r2SCAN predicts that Pd₂ZrP₂ (P3̄m1) has a mass per unit volume of 7.34 g/cm^3, an energy above the convex hull of competing phases of 25 meV/atom, a cohesive energy per atom of 5.03 eV/atom and a DOS at the Fermi level of 0.65 per eV per atom. r2SCAN predicts that Fe₂HoSi₂ (I4/mmm) has a mass per unit volume of 7.18 g/cm^3, an energy above the convex hull of competing phases of -39 meV/atom and a DOS at the Fermi level of 0.28 per eV per atom. r2SCAN predicts that BaGe2O5 (Cmce) has a mass per unit volume of 6.13 g/cm^3, an energy above the convex hull of competing phases of 29 meV/atom and a cohesive energy per atom of 5.24 eV/atom. r2SCAN gives NbZrB₃ (Cmcm) a mass per unit volume of 6.70 g/cm^3, an energy above the convex hull of competing phases of 25 meV/atom, a cohesive energy per atom of 7.09 eV/atom and a DOS at the Fermi level of 0.15 per eV per atom. r2SCAN+rVV10 gives CdBeGe₂P₄ (I4̄) a mass per unit volume of 4.11 g/cm^3, an energy above the convex hull of competing phases of 42 meV/atom and a cohesive energy per atom of 3.65 eV/atom. r2SCAN+rVV10 predicts that ZnBiAs (P1) has a mass per unit volume of 7.82 g/cm^3, an energy above the convex hull of competing phases of 212 meV/atom, a cohesive energy per atom of 2.34 eV/atom and a DOS at the Fermi level of 0.29 per eV per atom. r2SCAN+rVV10 gives Cu2SO4 (Fddd) a mass per unit volume of 4.36 g/cm^3, an energy above the convex hull of competing phases of 86 meV/atom and a cohesive energy per atom of 4.25 eV/atom. When it is measured, the density is 3.605 g/cm³. r2SCAN+rVV10 gives MoIn₆O₁₂ (R3̄) a mass per unit volume of 7.00 g/cm^3, an energy above the convex hull of competing phases of 11 meV/atom and a cohesive energy per atom of 4.86 eV/atom. r2SCAN+U gives NiRb₂O₂ (I4/mmm) a mass per unit volume of 3.85 g/cm^3 and an energy above the convex hull of competing phases of -57 meV/atom. r2SCAN gives Ta₂Ca₃O₈ (I4₁/a) a mass per unit volume of 5.93 g/cm^3, an energy above the convex hull of competing phases of 25 meV/atom and a cohesive energy per atom of 6.76 eV/atom. r2SCAN+rVV10 predicts that SnCdSbAs (Cc) has a mass per unit volume of 5.72 g/cm^3, an energy above the convex hull of competing phases of 9 meV/atom, a cohesive energy per atom of 2.77 eV/atom and a DOS at the Fermi level of 0.00 per eV per atom. r2SCAN gives defect chalcopyrite zinc gallium telluride a mass per unit volume of 5.50 g/cm^3 and an energy above the convex hull of competing phases of -16 meV/atom. Experimentally, ZnGa2Te4 (I-4) has a density of 5.67 g/cm³ (defect chalcopyrite, structure assignment uncertain). r2SCAN predicts that Ti₄MgN₂ (Cmcm) has a mass per unit volume of 4.44 g/cm^3, an energy above the convex hull of competing phases of 225 meV/atom, a cohesive energy per atom of 5.31 eV/atom and a DOS at the Fermi level of 0.39 per eV per atom. r2SCAN gives CoLaN₃ (P2₁/c) a mass per unit volume of 5.24 g/cm^3, an energy above the convex hull of competing phases of 177 meV/atom and a cohesive energy per atom of 5.07 eV/atom. r2SCAN+U gives Nb₂Cu₂O₇ (P1̄) a mass per unit volume of 4.90 g/cm^3 and an energy above the convex hull of competing phases of 71 meV/atom. r2SCAN+rVV10 predicts that hexagonal dicobalt germanide (P6₃/mmc) has a mass per unit volume of 9.27 g/cm^3, an energy above the convex hull of competing phases of 131 meV/atom, a cohesive energy per atom of 4.62 eV/atom and a DOS at the Fermi level of 0.62 per eV per atom. In the lab, it shows a density of 8.91 g/cm³ (hexagonal).